Simulation summary

Crystal & Case & Method & Remark & Solute segregation energy, referenced to a substitutional site in bulk Cu (negative values favour segregation) [eV] \\
\hline
antimony impurity at the CSL Σ9 (221)[1-10] symmetric tilt boundary in fcc copper & on the most open Cu site of the GB, 1 solute/0.77 nm² & r²SCAN & this method missed its lab check & -0.33 \\